First-principles data

Task: estimate the HSE06//r²SCAN+rVV10 result for the removal of one surface atom as SiCl4(g) on Cl-substituted α-quartz SiO2(0001) (4.9 O nm⁻² removed from the clean siloxane surface, 2 Cl added per O removed) (in-plane supercell area: 1.44 nm2) (remark: not checked against measurements; a rebuilt layer, which a real surface needn't reach; an upper bound).
Answer: removal energy at the easiest site found, with any ligands taken from the surface 0.66 eV

Q: What does HSE06 on r²SCAN geometries give for a Ga atom (bonded to 4 O; 2.87 Å from the defect) at interstitial H (charge -1; as H on metal; nearest metals Ga at 1.6 Å, Zn at 2.2 Å, Zn at 2.8 Å, Ga at 2.9 Å and Ga at 3.0 Å) in amorphous Ga-Zn-O with Ga:Zn = 5:1 (remark: such values missed their lab check; a learned potential made the glass; usually not the lowest form at this charge)?
A: The ⁷¹Ga quadrupole coupling constant (C_Q) is 25.8 MHz.

Task: estimate the PBEsol on rescaled r²SCAN geometries result for an additional O atom in a-Ni50Ta50 (averaged over cells, excluding ZPE) (remark: not checked against measurements; the glass itself settled at a site, which makes this unsure; a most stable site has a host atom moved to another place, and a lower one may have been missed; for H in metallic glasses such barriers are mostly above the measured ones; a learned potential made the glass).
Answer: activation energy of the diffusion coefficient 2.03 eV

Q: What does r²SCAN on HSE06 geometries give for a defect pair of a substitutional fluorine impurity at the oxygen site and a substitutional zinc impurity at the gallium site (FO–ZnGa) in β-gallium oxide (charge +1, spin 1/2, on the Ga site with 4 O at a mean 1.84 Å and the O site with 3 Ga at a mean 1.91 Å, about C1 symmetry, nucleus: Ga with 4 O at 1.82 to 1.88 Å, 3.28 Å from the atom with the most spin) (remark: the isotropic part lacks core polarization; in a test radical the isotropic part was over 25% off the all-electron value)?
A: The isotropic hf interaction constant a of ⁶⁹Ga is -37.4 MHz and the ⁶⁹Ga anisotropic hyperfine parameter b (A∥ = a + 2b) is 0.70 MHz.

Q: What does HSE06 on r²SCAN geometries give for Ge on As's site at the Ga core of the perfect 60° dislocation in GaAs (gallium arsenide) (F-43m) (Burgers vector 1/2⟨110⟩, line along ⟨110⟩, glide plane (111), core structure: glide set, with a 5/7 ring and a single period, one defect per 16.0 Å of line) (remark: the same calculation in r2SCAN missed its lab check in Si; includes the potential of a charged line, which depends on the cell)?
A: The binding energy to the dislocation in charge state -1 (positive = attractive) is 0.53 eV.

Task: estimate the PBEsol on HSE06 geometries result for S on C's site next to a vacancy of C in C (Fd-3m) (charge -1, spin 1/2, about D3d symmetry, nucleus: C with 4 C at 1.54 to 1.55 Å, 5.67 Å from the atom with the most spin, mean of 6 alike).
Answer: ¹³C Fermi contact term a 6.07 MHz, anisotropic ¹³C HFC A_aniso (A∥ = A_iso + 2A_aniso) 0.51 MHz and atomic spin population (Voronoi partitioning) 0.004 electrons

Q: What does HSE06 give for a regular As–As bond with a single additional Cl atom, near the Al2O3/As-terminated In0.5Ga0.5As(001) interface (1.2 Å into the In0.5Ga0.5As from its upper (001) interface with Al2O3, arsenic-terminated (interface 1)) (remark: one site in one model)?
A: The total spin magnetic moment (q = +1) is 0.00 μB, the distance from the Cl atom to its nearest bonded neighbor, As, in the +1 charge state is 2.252 Å and the IAO partial charge on Cl (charge state +1) is -0.19 e.

Q: What does LAK on r²SCAN geometries give for an O atom (bonded to 2 Ga and 2 Zn; to 1 In, 1 Ga and 1 Zn without the defect; 2.92 Å from the defect) at an O vacancy (charge +2; the missing O was bonded to 1 Ga and 2 Zn; nearest metals Zn at 2.0 Å, Ga at 2.4 Å, Zn at 2.7 Å, Zn at 2.8 Å and Ga at 3.3 Å) in amorphous InGaZnO_x (In/Ga/Zn molar ratio 2/1/3) (remark: such values missed their lab check; a learned potential made the glass; includes a lasting rearrangement of the glass; the sign means little, as η is near 1)?
A: The ¹⁷O C_Q is 2.45 MHz.

Q: What does PBEsol on HSE06 geometries give for interstitial Rh in α-Al2O3 (R-3c) (charge +2, spin 1/2, about Ci symmetry, nucleus: Al with 6 O at 1.80 to 2.09 Å and 1 Rh at 2.27 Å, 2.27 Å from the atom with the most spin, mean of 2 alike) (remark: the isotropic part lacks core polarization)?
A: The isotropic hyperfine parameter a for ²⁷Al is -8.63 MHz and the ²⁷Al anisotropic hyperfine constant b (A∥ = a + 2b) is 0.80 MHz.

Task: estimate the DD-r²SCAN + one-dimensional multiphonon theory with HSE06 coupling result for a defect pair of a substitutional boron impurity at the silicon site and a substitutional magnesium impurity at the silicon site (BSi–MgSi) in 4H-silicon carbide (on two quasi-cubic Si lattice sites, total spin moment 3 μB in the 0 charge state and 2 μB in the -1 charge state, a metastable rather than ground state in the -1 charge state) (remark: the spin is unsure; the carrier changes its orbital on the way; such values missed their lab check badly, and real capture can be far faster).
Answer: direct MPE hole capture cross section at room temperature (initial charge -1) 4.7e-15 cm²

Q: What does r2SCAN give for TaC (tantalum carbide) (Fm-3m) (tensile axis ∥ [111], all other σij = 0) (remark: past the first instability in r2SCAN)?
A: The lateral strain normal to both the tensile axis and [1-10] at 12.5% elongation is -2.7 %, the lateral strain normal to both the tensile axis and [1-10] at 15% elongation is -3.0 %, the lateral strain normal to both the tensile axis and [1-10] at 17.5% elongation is -3.4 %, the lateral strain normal to both the tensile axis and [1-10] at 20% elongation is -3.8 %, the lateral strain normal to both the tensile axis and [1-10] at 22.5% elongation is -4.2 % and the lateral strain normal to both the tensile axis and [1-10] at 25% elongation is -4.5 %.

Q: What does LDA give for polar orthorhombic (Pca21) ZrO2 with Ba on 3.12% of the cation sites and W on 3.12% of the cation sites (stress-free, one quasi-random Zr30BaWO64 cell, uniform polarization reversal with the polar and spacer layers swapping roles) (remark: not checked against measurements)?
A: The barrier height for polarization switching is 32.0 meV per formula unit, the total energy change on polarization reversal with the dopant configuration frozen is -0.8 meV per formula unit and the c-axis spontaneous polarization, half the polarization change on switching is 55.6 μC/cm².

Task: estimate the LAK + Landauer transport result for Ni at the (11-24)[1-100] symmetric tilt boundary in hexagonal close-packed Ru (on Ru sites, solute coverage 3.1 atoms/nm²) (remark: the same calculation in r2SCAN missed its lab check on pure metals' clean boundaries; may not be converged).
Answer: ΔγGB (specific resistance change from the clean GB) 0.013 fΩ m², ASR (area-specific resistance) 0.762 fΩ m², electron reflection coefficient R (mean) 57.4 % and specific Landauer conductance (per unit area) 0.7530 ×10¹⁵ S/m²

Q: What does HSE06 give for a defect pair of a substitutional aluminum impurity at the zirconium site and a substitutional carbon impurity at the oxygen site (AlZr–CO) in monoclinic zirconia (P21/c) (global-minimum configuration found for each charge state) (remark: not checked against measurements)?
A: The algebraically smallest eigenvalue of Pij, the elastic dipole tensor, in the +3 charge state with EF at the valence-band edge (positive if the crystal expands) is 0.6 eV, the intermediate principal value of the elastic dipole tensor (positive = expansive) for charge state +3, Fermi level at the VBM is 6.5 eV and the highest principal component of the elastic dipole tensor, P_max (charge state +3, Fermi level at the valence band maximum, positive for expansion of the host) is 12.6 eV.

Task: estimate the rev-vdW-DF2 result for Ir(CH2CHCH2)(CO)3(ads) → Ir(CH2CCH2)(CO)3(ads) + H(ads) on Ir(211) at a CO precoverage of 7.7 nm⁻² (periodic surface cell of 1.82 square nanometres).
Answer: d(C–H) at the transition state for the bond being cleaved 1.49 Å, magnitude of the TS imaginary frequency with the slab atoms held fixed 641 cm^-1, q_Bader(ads) at the TS -0.19 e and ΔZPE‡ (forward) -0.10 eV

Task: estimate the RPBE//rev-vdW-DF2 result for the reaction Rh(acac)(cod)* → Rh(cod)* + acac* on Rh(100) (acac: acetylacetonate, cod: 1,5-cyclooctadiene) (remark: this method puts whole depositions too far uphill).
Answer: reaction energy for separately adsorbed reactants and products -0.85 eV